First-principles data

sodium palladium oxide (Na2PdO2) [Immm] | DFT (PBE) | density 4.56 g/cm³ | energy above competing phases 52 meV/atom | cohesive energy 3.46 eV/atom [experimental value: Na2PdO2 (orthorhombic): density = 4.6 g/cm³ (X-ray density, X-ray diffraction)]